1. cubic MgIrCuAl (No. 216), Pd_Ir, 1 in 8: DFT-r2SCAN lattice constant a 6.066 Å, mean distance from the doped site to its 8 nearest neighbours 2.647 Å, change in volume per atom 0.448 %
2. trigonal ordered Sc0.5In0.5N (No. 156): DFT-HSE06 lattice constant a 3.552 Å, lattice constant c 10.82 Å, density 5.277 g/cm³, mean distance to the nearest neighbour 2.113 Å, shortest distance between two atoms 2.072 Å